1. Mg2 Pd3 Sn1 (#164), (10-10) slab, 15.6 Å thick: DFT (PBEsol) density of states within about 0.2 eV of the Fermi level 0.386 states/eV per atom
2. Y5SnS4 (I4/m), (100) surface, 13.3 Å film: DFT (PBEsol) (remark: doubtful) density of states within about 0.2 eV of the Fermi level 0.457 states/eV per atom
3. Hg1 Tl1 (#221), (110) slab, 5.3 Å thick: DFT (PBEsol) density of states within about 0.2 eV of the Fermi level 0.538 states/eV per atom
4. Rh3 Ti2, thin film exposing the (001) face, thickness of about 8 Å, with substitution of the outermost Rh by Ir: r2SCAN+SOC density of states within about 0.2 eV of the Fermi level 0.993 states/eV per atom
5. TiRhCoZn (F-43m), (110) surface, 4.2 Å film: OFR2 density of states within about 0.2 eV of the Fermi level 0.711 states/eV per atom
6. Ga1 La2 Pd1 (#123), (110) slab, 5.1 Å thick: HSE06 hybrid DFT density of states within about 0.2 eV of the Fermi level 0.682 states/eV per atom
7. NiTeS (P3m1), sheet, 4 layers: HSE06+D3(BJ) density of states within about 0.2 eV of the Fermi level 0.330 states/eV per atom
8. Ir1 P1 Zr1 (#189), (10-10) slab, 5.5 Å thick: r2SCAN+SOC density of states within about 0.2 eV of the Fermi level 0.676 states/eV per atom
9. Ge2 La1 Mg1 Rh1 (#119), (100) slab, 8.3 Å thick: optB88-vdW density of states within about 0.2 eV of the Fermi level 0.610 states/eV per atom
10. Cu2 Ga1 Mn1 (#225), (110) slab, 4.1 Å thick: BEEF-vdW density of states within about 0.2 eV of the Fermi level 0.544 states/eV per atom, largest spin moment on one atom 3.899 μB
11. La2AgSi3 (P-6m2), (11-20) surface, 6.3 Å film: r2SCAN meta-GGA density of states within about 0.2 eV of the Fermi level 0.646 states/eV per atom
12. Al3 Ir2 Ni1 Y3 (#189), (10-10) slab, 17.9 Å thick: r2SCAN meta-GGA density of states within about 0.2 eV of the Fermi level 0.642 states/eV per atom